At the r2SCAN level, Nb6FeGa2 (P-62m) shows a volume of 17 Å³ per atom.